According to PBEsol, tetragonal YCu2O4 (I4_1/a, tetragonal) ((001) plane strained biaxially by +1.5%) has a DOS near E_F (about ±0.4 eV) of 0.396 states/eV per atom, a spin polarization near the Fermi level of 23.06 %, a largest local magnetic moment (spin contribution) of 0.232 μ_B, an E_strained − E_unstrained of 3.631 meV atom⁻¹ and an average of the two in-plane principal stresses (tension taken as positive) of 3.866 GPa.

According to SOGGA11, orthorhombic Hf2TiNi4Ge4 (Immm, orthorhombic) has a DOS near E_F (about ±0.4 eV) of 0.451 states/eV per atom.

At the LDA level, monoclinic MoPdTe4 (P2_1/c, monoclinic) shows a DOS near E_F (about ±0.4 eV) of 0.652 states/eV per atom.

According to r²SCAN, Mn4CrSi3 (I4/mcm) (remark: doubtful) has a DOS near E_F (about ±0.4 eV) of 0.575 states/eV per atom, a spin polarization near the Fermi level of -27.00 % and a largest local magnetic moment (spin contribution) of 2.936 μ_B.

At the GFN1-xTB (tight binding) level, orthorhombic TaNb2MoS8 (Pmm2, orthorhombic) (1 GPa) (remark: doubtful: this method may have relaxed the cell to another structure than the given one) shows a DOS near E_F (about ±0.4 eV) of 0.683 states/eV per atom.

At the r²SCAN level, trigonal NiAl4 (P3_121, trigonal) shows a DOS near E_F (about ±0.4 eV) of 0.332 states/eV per atom.

At the TM level, hexagonal Pt2Zn4GaSi (P-62m, hexagonal) shows a DOS near E_F (about ±0.4 eV) of 0.158 states/eV per atom.

At the TPSS level, WNi3 (Pmmn) shows a DOS near E_F (about ±0.4 eV) of 0.678 states/eV per atom.